DFT results

[r²SCAN] C15 Fe2Hf: volume-normalised absorption cross-section of a small spherical particle in water over 400–700 nm = 13 μm²/μm³, volume-normalised absorption cross-section of a small spherical particle in water over 700–1350 nm = 3.6 μm²/μm³
[r²SCAN] cubic HfFe4Zn intermetallic [F-43m]: μ_Hf = -0.51 μ_B, μ_Fe = 2.49 μ_B, μ_Zn = -0.11 μ_B
[r2SCAN+rVV10] orthorhombic SnSrOTe [Pbcm]: computed minimum direct band gap with spin-orbit coupling = 1.23 eV
[r²SCAN] hexagonal Sc3NiRh2Sn3 intermetallic [P-62m]: C11 = 219 GPa, C12 = 92.2 GPa, C13 = 95.2 GPa, C33 = 146 GPa, C44 = 71.3 GPa
[r²SCAN] HfZr2NiIr2Ga3 [Amm2]: Zr NQCC (absolute value) = 27.5 MHz, highest Zr NQR frequency = 8.02 MHz, principal EFG component Vzz at the Ni site = 3.94 ×10²¹ V/m², ηQ(Ni) = 0.10, Ni NQCC (absolute value) = 15.5 MHz, highest Ni NQR frequency = 7.74 MHz
[r²SCAN] monoclinic Ba2MgPt2Sn3 intermetallic [Cm]: worst-axis ρ0λ = 56.5 ×10⁻¹⁶ Ω m²
[r2SCAN+rVV10] monoclinic BiSn3Se6 (bismuth tin selenide) [P2_1/m]: N(EF) with SOC = 0.24 per eV per atom
[r2SCAN+rVV10] orthorhombic Rb2Pt3USe6 (rubidium platinum uranium selenide) [Fmmm]: net magnetic moment μ = 0.17 Bohr magnetons per atom
[r²SCAN] MgZrRhCu [F-43m]: volume-normalised absorption cross-section of a small spherical particle in water over 400–700 nm = 13 μm²/μm³, volume-normalised absorption cross-section of a small spherical particle in water over 700–1350 nm = 9.3 μm²/μm³
[r2SCAN+U] leningradite (V2Cu3PbO8Cl2): net magnetic moment μ = 0.00 Bohr magnetons per atom
[r²SCAN] tetragonal Ni2CaGeAs [I4mm]: Im ε_inter at ħω = 3 eV = 11, Im ε_inter at ħω = 5 eV = 7.2
[r²SCAN] RbYbHfF7 [Cmcm]: Im ε_inter at ħω = 3 eV = 0.18, Im ε_inter at ħω = 5 eV = 0.22
[r2SCAN+U] rhombohedral Ba3Cr2O6 (barium chromium oxide) [R-3c]: O NQCC (absolute value) = 2.46 MHz, highest O NQR frequency = 0.695 MHz
[r²SCAN] orthorhombic DyPtAl intermetallic [Pnma]: Im ε_inter at ħω = 0.5 eV = 44, Im ε_inter at ħω = 0.75 eV = 44, Im ε_inter at ħω = 1 eV = 43, Im ε_inter at ħω = 1.25 eV = 35, Im ε_inter at ħω = 1.5 eV = 25, Im ε_inter at ħω = 2 eV = 15
[r²SCAN] tetragonal CrNi9Ge2 (chromium nickel germanide) [P4/mmm]: principal EFG component Vzz at the Cr site = 1.71 ×10²¹ V/m², ηQ(Cr) = 0.00, Cr NQCC (absolute value) = 6.21 MHz, highest Cr NQR frequency = 3.10 MHz, principal EFG component Vzz at the Ge site = 0.34 ×10²¹ V/m², ηQ(Ge) = 0.00
[r2SCAN+rVV10] rhombohedral Li3Y3ZrTe8 (lithium yttrium zirconium telluride) [R-3m]: E_form = -1.42 eV per atom